tetragonal W2N [No. 141], substitutional La impurity at the W site (La(W))
functional: r2SCAN
remark: not checked against measurements; the host's order may not be its lowest; the ideal crystal is unstable in this method
solution energy (against bulk La and bulk W): 1.03 eV

monoclinic HfO2 [P21/c], Sc on Hf's site next to Si on Hf's site, charge 0, spin 1/2, about C1 symmetry, nucleus: O with 1 Si at 1.83 Å and 2 Hf at 2.11 Å, 2.48 Å from the atom with the most spin
functional: PBEsol on HSE06 geometries
remark: a lower, rearranged state exists
isotropic ¹⁷O hyperfine coupling a: -2.75 MHz
axial ¹⁷O hyperfine coupling b (A∥ = a + 2b): -4.90 MHz
quadrupole coupling eQVzz/h of ¹⁷O: -2.54 MHz
net spin on the atom (in its Voronoi cell): 0.029 electrons

cubic Al2Au [No. 225], dissolved Ta, rich limits from the elemental reference phases or the onset of spontaneous vacancy formation, neglecting secondary compound phases
functional: optB86b-vdW on r2SCAN geometries
remark: the same calculation in r2SCAN missed its lab check
equilibrium activation energy of diffusion by Al vacancies, from its most stable site (Au-rich): 2.13 eV
equilibrium activation energy of diffusion by Al vacancies, from its most stable site (Al-rich): 2.79 eV

BH3(ads) → BH2(ads) + H(ads) on Ru(0001) at a B precoverage of 23.6 nm⁻², lateral cell area: 1.02 nm²
functional: harmonic transition-state theory on RPBE//rev-vdW-DF2
remark: the surface itself rearranges; the layer rearranges into a lower form than its reference; the layer has a lower arrangement that the search missed; the saddle has no imaginary mode on a rigid slab; counts from the reactant's rearranged layer; the top may be too high, as its layer is in a higher form than the reactant's; the search may have missed a lower arrangement of the layer
log10 of the forward rate constant in s⁻¹ (200 °C): 10.6
log10 of the forward rate constant in s⁻¹ (300 °C): 10.9
log10 of the forward rate constant in s⁻¹ (400 °C): 11.2

bare Pd(111), C atom (bonded to 3 H and Si; one of 2 alike) of intact adsorbed SiMe2(NMe2)2, coverage 0.95 per nm²
functional: PBEsol ΔSCF on r2SCAN+rVV10 geometries
remark: its lab check passed, but had no case like this
core-level C 1s binding energy (from the Fermi level, calibrated to one measured line): 284.16 eV

a single Co adatom on Al(111) with Ru in a quarter of its top layer
functional: transition-state theory on r2SCAN+rVV10
remark: not checked against measurements; a lower site may have been missed; the adatom is metastable, as it's lower once it enters or rearranges the surface; functionals disagree on its spin; the added element's arrangement is assumed; the prefactor is assumed, and may be tenfold off
rate per path of exchange with a surface atom (25 °C): 2.4e+11 s⁻¹

C-type Y2O3, missing Y atom (V(Y)), Y site, CN = 6 (O), d_avg = 2.28 Å, M = 2 μB (q = +1), 1 μB (q = 0)
functional: r2SCAN
remark: the host also self-traps holes; from an extrapolated curve; such barriers missed their lab check, and real ones can be far lower
classical capture barrier from the configuration-coordinate curves (hole capture at charge 0): 0.03 eV
Marcus capture barrier (hole capture at charge 0): 0.03 eV

a-GaZnO (Ga:Zn = 5:1), O atom (bonded to 3 Ga; 3.74 Å from the defect) at an O vacancy holding two H (charge 0; as two H on metals; the missing O was bonded to 3 Ga; nearest metals Ga at 1.7 Å, Ga at 1.9 Å, Ga at 2.3 Å, Ga at 3.3 Å and Ga at 3.4 Å)
functional: r2SCAN
remark: not checked against measurements; a learned potential made the glass; with the core hole its sign may differ
initial-state O 1s binding-energy shift (relative to its element's mean in the defect-free film): 0.24 eV
initial-state O 1s binding-energy shift (relative to the same atom without the defect): -0.04 eV

TaN [P-62m], ε-phase structure, in shear on (11-20) along [0001], other stresses relaxed
functional: RPBE
remark: the same calculation in r2SCAN missed its lab check
ideal shear strength (first peak of the true stress): 22.8 GPa

reaction IrCp(CO)2* + H* → Ir(CO)2* + CpH* on Ir(211) precovered with 5.5 H per nm², lateral cell area: 1.82 nm²
functional: harmonic transition-state theory on optB88-vdW//rev-vdW-DF2
remark: the same calculation in rev-vdW-DF2 missed its lab check on clean surfaces' barriers; an adsorbate's ring lies on the surface, and has nearly left its metal; the barrier may be too low, as DFT didn't follow the whole path; only an estimate, as no saddle converged; may be too fast, as any rise to the separated fragments isn't counted
log10 of the forward rate constant in s⁻¹ (200 °C, per site at unit coverages): 3.5
log10 of the forward rate constant in s⁻¹ (300 °C, per site at unit coverages): 5.3
log10 of the forward rate constant in s⁻¹ (400 °C, per site at unit coverages): 6.6

second transition state in the aqueous cleavage of the Si-Si bond of SiH(OSiH3)(SiH3)-SiH3 (a cluster model of silicon's native oxide) by water (helped by H3PO4), 3 further explicit waters, etchant at 1 mol/L, associative path; at this point: Si-Si breaks
functional: ωB97M-V/SMD//B3LYP-D4
Si-Si Wiberg bond order (bond to the leaving group): 0.21
intrinsic atomic orbital charge on the central Si: 1.12 e
intrinsic atomic orbital charge on the leaving Si: -0.25 e

gaseous AlOBr, name: bromooxoaluminium
functional: binary-encounter-Bethe (BEB) theory on G0W0 levels//ωB97X-D3(BJ)
remark: not checked against measurements
electron energy at the peak of the ionization cross section: 68 eV

NbN(100) + 5.2 H/nm² (adsorbed on the bare surface), A = 0.78 nm² per surface cell
functional: r2SCAN+rVV10
remark: a rebuilt layer, which a real surface needn't reach
mean Bader charge before the modification (surface N bonded to 2 H of the added atoms): -1.72 e
mean Bader charge after the modification (surface N bonded to 2 H of the added atoms): -1.33 e
mean length of the intact back bonds to Nb before the modification (surface N bonded to 2 H of the added atoms): 2.210 Å
mean length of the intact back bonds to Nb after the modification (surface N bonded to 2 H of the added atoms): 2.247 Å

substitutional F at the O site in amorphous InGaZnO4 quenched at 3 K/ps, on O site, pre-defect bond distances to Ga/In/In = 1.84/2.06/2.12 Å
functional: HISS
remark: a learned potential made the glass; not checked against measurements; one site in one model
Fermi level, counted upwards from the conduction band minimum, at which the ion takes two electrons and parts into a neutral O vacancy and a distant ion (charge +1): 0.32 eV

adsorbate-free (111) surface of CoSi2 with Si/Co/Si as its top three atomic layers, N atom (in C8H24N4Ta; bonded to 2 C and Ta; one of 3 alike) of reacted Ta(NMe2)5 (split into C8H24N4Ta (on Co and Si) and C2H6N (on Si)), coverage = 0.91/nm2
functional: r2SCAN ΔSCF on r2SCAN+rVV10 geometries
remark: not checked against measurements; other products may be lower
core-level N 1s binding-energy shift (relative to N bonded to 2 C and Ta in gaseous Ta(NMe2)5, a mean over 5 such atoms, after adding the adsorbate-free surface's work function): 0.41 eV
initial-state part of the N 1s shift (relative to N bonded to 2 C and Ta in gaseous Ta(NMe2)5, a mean over 5 such atoms, after adding the adsorbate-free surface's work function): 2.53 eV
final-state (screening) part of the N 1s shift (relative to N bonded to 2 C and Ta in gaseous Ta(NMe2)5, a mean over 5 such atoms, after adding the adsorbate-free surface's work function): -2.12 eV

W substituting for Mo at the coincidence interface of tetragonal MoSi2(110) with Ti-terminated TiN(111), one solute atom per 0.71 nm², matched at 4:9 surface cells, rotated by 0.1°, TiN strained by 0.9% and 0.6%
functional: RPBE
remark: the same calculation in r2SCAN missed its lab check; an idealized interface, with no sites tried inside the TiN; the conductor would break within itself first
Rice-Wang change in the work of separation per solute atom (negative if embrittling) (solute on the MoSi2 fracture surface): 0.05 eV

Si3H8* → SiH3SiHSiH3* + H* on Co/Si-terminated CoSi(100) with 3.4 preadsorbed CO per nm², lateral cell area: 1.17 nm²
functional: optB88-vdW//rev-vdW-DF2
remark: not checked against measurements; it may split as it lands; an adsorbate has partly split
reaction energy (each species adsorbed separately): -0.86 eV

GaN(10-10), with one OH on each top Ga and one H on each top N, after replacing 6.1 OH per nm² by Br, 0.99 nm² cell
functional: r2SCAN+rVV10
number of broken back bonds in the cell: 0

amorphous In-Ga oxide (In:Ga = 1:5), O atom (bonded to 1 In and 2 Ga; 3.08 Å from the defect) at an O vacancy (charge +2; the missing O was bonded to 1 In and 2 Ga; nearest metals Ga at 2.1 Å, In at 2.3 Å, Ga at 3.1 Å, Ga at 3.5 Å and In at 3.6 Å)
functional: r2SCAN
remark: not checked against measurements; a learned potential made the glass; without the cell's charged background, about 0.2 eV higher per unit of positive charge; with the core hole its sign may differ
initial-state O 1s binding-energy shift (relative to its element's mean in the defect-free film): -0.53 eV
initial-state O 1s binding-energy shift (relative to the same atom without the defect): -0.08 eV

an extra Ni atom in amorphous Zn2SiO4, mean over cells' lowest sites
functional: PBEsol on r2SCAN geometries
remark: not checked against measurements; a learned potential made the glass; charge or spin leaves the guest in some cells
transition level above valence band (+1/0): 1.71 eV

hexagonal La2O3 [P-3m1], F on O's site next to Si on La's site, charge 0, on the O site with 4 La at 2.37 to 2.45 Å, atom: O with 1 Si at 1.72 Å and 3 La at 2.51 to 2.75 Å, 1.7 Å from the defect
functional: r2SCAN
Bader charge of O (ground state): -1.55 e
change in the Bader charge of O (from the perfect crystal): -0.19 e

α-cristobalite SiO2(101) with 4.9 single silanols per nm², band of the O-H stretch of hydrogen-bonded OH bonded to Si (one mode per cell) at the reacting site before the step O-HfCl3* + tBuOH → O-HfCl2(OtBu)* + HCl (earlier: HfCl4 binds at O-H and loses Cl as HCl), 1.6 nm² cell
functional: rev-vdW-DF2
remark: not checked against measurements
infrared intensity (per cell, field normal to the surface): 120 km/mol

Ni_i in amorphous La2Hf2O7, q = 0, mean over supercells
functional: r2SCAN+rVV10 on r2SCAN geometries
remark: not checked against measurements; a learned potential made the glass
barrier to migrate 10 Å from its lowest site: 1.53 eV

one substitutional titanium atom on the molybdenum sublattice 0.1 Å beneath the Mo/Si-terminated (110) facet of tetragonal-phase MoSi2
functional: r2SCAN+rVV10 on rescaled rev-vdW-DF2 geometries
remark: the same calculation in rev-vdW-DF2 missed its lab check on pure metals
substitution energy (Ti taken from solid Ti, Mo returned to solid Mo): -0.43 eV
segregation energy (from the like site 4.6 Å deep, negative if this site is favored): -0.87 eV